Calculated properties

crystal, symmetry, theory, lowest zone-center optical phonon frequency (negative if imaginary) [cm⁻¹]
SnAgGe, F-43m, PET-OMAD-S (machine-learned potential), 100.8